First-principles data

crystal  system  functional  normal component of the F kinetic energy after 7.39 fs [eV]  normal component of the F kinetic energy after 15.84 fs [eV]  normal component of the F kinetic energy after 24.3 fs [eV]  normal component of the F kinetic energy after 36.74 fs [eV]  normal component of the F kinetic energy after 51.71 fs [eV]  normal component of the F kinetic energy after 68.7 fs [eV]
fluorinated bixbyite In2O3(111), with 10.1 F per nm²  recoil ejection of F from the surface, T = 0 K, cell area A = 1.78 nm², E_recoil = 5.52 eV, outward and ⊥ surface, F bound to 2 substrate In atoms, height −0.39 Å relative to the topmost atom, single trajectory  r²SCAN molecular dynamics  4.65  3.22  2.21  1.43  1.02  0.83